Simulation summary

P for Si in plane 1 (site 1, with 2 Ge and 2 Si as neighbours) at a contact of amorphous Ti0.33(Si,Ge)0.67 on Si0.5Ge0.5, sample 2 by r2SCAN (our DFT code, on VASP's structure) → energy change on segregation from the bulk -0.91 eV, electron barrier height shift -0.253 eV
Σ = 13 (510) boundary in copper by LDA (CP2K, unrelaxed, basis: double-ζ polarised, grid ry: 600, mesh ang: 44, reach ang: 12, transmission mesh ang: 200) → grain boundary specific resistivity 0.111 fΩ m²
formation of H3Si–Al(SiH3)–SiH2OH from Al(SiH3) and H3Si–SiH2OH by insertion by CCSD(T) at the basis limit → energy of the insertion transition state relative to the free reactants 9.25 kJ mol⁻¹, reaction energy ΔE -118.47 kJ mol⁻¹, singlet-triplet energy gap ΔEST of the attacker 142.10 kJ mol⁻¹
O migration along the O–Si⁴⁺–O path at the Si(001)/SiO2 interface (model A, around site 12, Si–O–Si angles 136° and 139°) by HSE → formation energy E_f relative to the atom in bulk crystalline Si 4.11 eV, energy difference for the hop (final minus initial) 0.640 eV, E_mig 0.78 eV
oxygen on a monolayer of Mo on W(110), after 13.6 L of O2 at 350 K by kinetic Monte Carlo on r2SCAN (VASP) → Θ(O) 0.30 ML
Ru (10-11) grain boundary by LDA (CP2K, unrelaxed, basis: double-ζ polarised, mesh ang: 28, reach ang: 12, transmission mesh ang: 130) → grain boundary specific resistivity 0.285 fΩ m²
oxygen on Ir(111) at -1.4% strain by r2SCAN (our DFT code, four layers) → adsorption energy ΔE_O at θ = 1/4 ML -1.67 eV
wide sample 6 of the Si/amorphous Ti0.50Si0.50 junction with Si replaced by In at site 10 of the film (coordination shell of 5 Ti and 3 Si) by r²SCAN → dopant-induced volume change 4.77 Å3, residual ΔE after dopant removal 0.0011 eV, absolute residual volume change after dopant removal 0.031 Å3
Σ5(210) GB in Cu with O substituted at the expanded site and the compressed site left vacant by r2SCAN (our DFT code, on a learned potential's structure) → grain boundary specific resistivity 1.261 fΩ m²
a Σ5(310) grain boundary in Cu with C for its tight atom by r²SCAN → excess volume per unit grain boundary area 0.454 angstrom, grain boundary specific resistivity 0.705 fΩ m²
O2 on an adsorbate-free platinum monolayer supported on the ruthenium (0001) surface by HSE06 (VASP) → O2 dissociation activation energy Ea 1.61 eV, dissociative adsorption energy of O2 -0.09 eV, work function prior to adsorption of O2 5.48 eV
a Σ5(310) grain boundary in Mo with S for its roomy atom by PET-MAD (a learned potential, grain ang: 20, relaxed ang: 14) → segregation energy per defect -2.16 eV, excess volume per unit grain boundary area 0.984 angstrom
Ga substituting for Si in atomic layer 2 of the interface between amorphous Co0.50Si0.50 and Si (site 4, coordinated by 2 Co and 3 Si, sample 1) by r2SCAN (VASP, relaxed) → energy change on segregation from the bulk -0.8 eV, electron barrier height shift -0.02 eV, dopant-induced volume change 3.08 Å3
Ru grain boundary on (11-21) with interstitial hole 1 occupied by O by r2SCAN (VASP, on a learned potential's structure, cutoff ev: 450, mesh ang: 32, semicore: True) → segregation energy per defect -0.88 eV, grain boundary energy per unit area 0.36 J m⁻²
substitutional Sb on Si site 1 of plane 2, with 4 Si nearest neighbors, in sample 15 of an amorphous Ti0.50Si0.50 contact to Si by r²SCAN → dopant-induced volume change 8.19 Å3, residual ΔE after dopant removal 0.00011 eV, absolute residual volume change after dopant removal 0.025 Å3
oxygen on a monolayer of Rh on Ir(111), after 4.9 L of O2 at 450 K by kinetic Monte Carlo on BEEF-vdW (VASP) → Θ(O) 0.41 ML